Task: estimate the rev-vdW-DF2 result for Ge in place of one Pd atom 3.9 Å below the Pd(100) surface.
Answer: z(Ge) − z(top atoms of clean surface) -3.86 Å, off-site displacement of Ge 0.02 Å, shortest d(Ge–Pd) 2.72 Å, Bader net atomic charge Q(Ge) 0.57 e and Δr_max (host atoms) 0.04 Å

Task: estimate the rev-vdW-DF2 result for the Si-terminated PtSi(011) slab with Ge substituted at one Si site 5.1 Å below the surface (axes chosen so that b < a < c).
Answer: z(Ge) − z(top atoms of clean surface) -5.06 Å, off-site displacement of Ge 0.03 Å, shortest d(Ge–Pt) 2.52 Å, shortest d(Ge–Si) 2.93 Å, Bader net atomic charge Q(Ge) 0.58 e and Δr_max (host atoms) 0.09 Å

Q: What does rev-vdW-DF2 give for the Cu(100) slab with a single Ge-for-Cu substitution at 3.6 Å depth?
A: The z(Ge) − z(top atoms of clean surface) is -3.53 Å, the off-site displacement of Ge is 0.03 Å, the shortest d(Ge–Cu) is 2.57 Å, the Bader net atomic charge Q(Ge) is 0.03 e and the Δr_max (host atoms) is 0.08 Å.

Q: What does rev-vdW-DF2 give for the Ru(10-11) slab with a single Ge-for-Ru substitution at 2.3 Å depth?
A: The z(Ge) − z(top atoms of clean surface) is -2.30 Å, the off-site displacement of Ge is 0.03 Å, the shortest d(Ge–Ru) is 2.61 Å, the Bader net atomic charge Q(Ge) is 0.33 e and the Δr_max (host atoms) is 0.05 Å.

Q: What does rev-vdW-DF2 give for Ge substituting for one Ru atom at a depth of 0.2 Å in Ru/Si-terminated RuSi(110) (CsCl structure)?
A: The z(Ge) − z(top atoms of clean surface) is 0.19 Å, the off-site displacement of Ge is 0.39 Å, the shortest d(Ge–Si) is 2.66 Å, the shortest d(Ge–Ru) is 2.72 Å, the Bader net atomic charge Q(Ge) is 0.13 e and the Δr_max (host atoms) is 0.28 Å.

Task: estimate the rev-vdW-DF2 result for Ge in place of one Si atom in the top plane of the Si-terminated hexagonal MoSi2(10-11) surface.
Answer: z(Ge) − z(top atoms of clean surface) 0.18 Å, off-site displacement of Ge 0.18 Å, shortest d(Ge–Si) 2.51 Å, shortest d(Ge–Mo) 2.75 Å, Bader net atomic charge Q(Ge) -0.06 e and Δr_max (host atoms) 0.05 Å

Task: estimate the rev-vdW-DF2 result for a single Ge_Si defect in the first atomic layer of Ni/Si-terminated NiSi(010) (axes chosen so that b < a < c).
Answer: z(Ge) − z(top atoms of clean surface) 0.27 Å, off-site displacement of Ge 0.29 Å, shortest d(Ge–Ni) 2.39 Å, shortest d(Ge–Si) 2.77 Å, Bader net atomic charge Q(Ge) 0.14 e and Δr_max (host atoms) 0.05 Å

Q: What does rev-vdW-DF2 give for substitutional Ge at a lattice site 5.2 Å below the ferromagnetic Ni(100) surface?
A: The z(Ge) − z(top atoms of clean surface) is -5.18 Å, the off-site displacement of Ge is 0.02 Å, the shortest d(Ge–Ni) is 2.48 Å, the Bader net atomic charge Q(Ge) is 0.26 e, the change in the slab's magnetic moment is -2.5 μB and the Δr_max (host atoms) is 0.04 Å.